aluminum (Fm-3m), Hf substituting for Al at the (111) coherent twin boundary by PBEsol on rescaled r²SCAN geometries (VASP) (remark: not checked against measurements; the reference site may not be converged) => segregation energy (on the site nearest the fault plane, negative if bound) -0.046 eV
amorphous In-Ga-Zn-O (In:Ga:Zn = 3:1:2), Zn atom (bonded to 4 O; 3.21 Å from the defect) at an O vacancy holding one H (charge +1; as H on metal; the missing O was bonded to 2 In and 1 Ga; nearest metals Ga at 1.8 Å, In at 2.2 Å, In at 2.4 Å, Ga at 3.4 Å and Zn at 3.5 Å) by LAK on r²SCAN geometries (remark: such values missed their lab check; a learned potential made the glass) => quadrupole coupling C_Q of ⁶⁷Zn 23.8 MHz
quartz (silica) (P3221), defect pair of a S-on-O substitution and a B-on-Si substitution (S_O–B_Si), charge 0, C1 symmetry, local vibrational mode: the 4th highest of 4, in a phonon gap by r²SCAN (remark: may lie within the host's longitudinal optical band) => share of the mode's kinetic energy (on a nearby Si, the 3rd highest in share of 3 such) 0.04, angle of the motion from the c axis (for the defect's B) 48 degrees
wurtzite aluminum nitride (P63mc), defect pair of an Al-site vacancy and a Mg-on-Al substitution (V_Al–Mg_Al), in its lowest form at each charge by r²SCAN (remark: the pair may not be bound; not checked against measurements) => lowest principal value of the elastic dipole (positive if it expands the crystal) (charge -2, Fermi level at the valence band top) -4.2 eV, middle principal value of the elastic dipole (positive if it expands the crystal) (charge -2, Fermi level at the valence band top) 19.7 eV, highest principal value of the elastic dipole (positive if it expands the crystal) (charge -2, Fermi level at the valence band top) 23.5 eV
NiAl (Pm-3m), free-standing 0.43 nm thick (100) film, 3 atomic layers, both faces Al-terminated, 300 K, current along [010] by PBEsol on rescaled r²SCAN geometries (remark: not checked against measurements) => ballistic conductance per width 8.31 G₀/nm, ballistic conductance per cross-sectional area 1.50 ×10¹⁵ S/m², ratio to the bulk's ballistic conductance per area 1.51, ratio to the bulk's conductivity (at the same constant relaxation time) 1.46
gas-phase ion-pair formation e⁻ + SiH3Ph → SiH2Ph⁺ + H⁻ + e⁻ by r²SCAN-D4//ωB97X-D3(BJ) (remark: not checked against measurements) => thermochemical threshold energy at 0 K 9.84 eV
bare buckled-dimer Si(100)-p(2×2) vs a-SiO2 (4.1 OH/nm²), initial uptake of SiHCl3 with no inhibitor, precursor at 10 Pa by transition-state theory on rev-vdW-DF2//r²SCAN+rVV10 (no better than guessing on published processes) (remark: this method missed its lab check on sticking probabilities; first steps on ideal surfaces, not a film's selectivity; one patch of a glass that a learned potential made; the slab has a lower form; this approach missed its lab check on selectivity) => log10 of the uptake rate on bare Si over that on SiO2 (400 °C) 4.9, log10 of the uptake rate on bare Si over that on SiO2 (500 °C) 4.4, log10 of the uptake rate on bare Si over that on SiO2 (600 °C) 3.5
aqueous reaction of HCl with Ge(OH)3-NH2 (a model cluster for the oxidised surface of germanium nitride) that breaks the Ge–N bond, 3 further explicit waters, etchant at 1 mol/L, its parts already together, associative path by LC-ωPBE-D3(BJ)/SMD//B3LYP-D4 (remark: this method missed its lab check) => Gibbs energy barrier at 25 °C (largest rise from the reactants or any minimum reached first, even off the path) 38.5 kJ/mol, log10 of the Eyring rate per bond in s⁻¹ (25 °C, 1 mol/L of preassociated etchant) 6.1